r2SCAN ΔSCF on r2SCAN+rVV10 geometries run on clean Rh(111) surface, surface Rh atom (bonded to 9 Rh, and to Cl of the adsorbate; 0.1 Å above the adsorbate-free surface's top heavy atom; one of 5 alike) beside reacted BCl3 (split into BCl2 (on Rh) and Cl (on Rh)), areal coverage of 1.01 per square nanometer (remark: its lab check passed, but had no case like this; other products may be lower) finished: core-level Rh 3d5/2 binding energy (from the Fermi level, calibrated to one measured line) = 306.88 eV, core-level Rh 3d5/2 binding-energy shift (relative to the substrate's own line) = -0.34 eV, initial-state part of the Rh 3d5/2 shift (relative to the substrate's own line) = -0.40 eV, final-state (screening) part of the Rh 3d5/2 shift (relative to the substrate's own line) = 0.06 eV